Simulation summary

amorphous In-Ga-Zn oxide (In:Ga:Zn = 10:1:1), Ga atom (bonded to 4 O at 1.80 to 1.88 Å) (the lower in coupling of 2 such), defect-free, quenched sample 4 | r2SCAN (remark: such values missed their lab check; a learned potential made the glass) | C_Q (e²qQ/h) of ⁷¹Ga -13.9 MHz | asymmetry parameter η of the electric field gradient tensor 0.83
O vacancy near the interface of SiO2 on polar GaN surfaces, 2.5 Å into amorphous SiO2 from interface 1 (Ga face, (0001), of GaN), site bonded to 2 Si, EF at the GaN VBM, relative to O2 molecules | HSE06 (remark: one site in one model; not checked against measurements) | E_form(q = +1) 4.35 eV | E_form(q = 0) 5.18 eV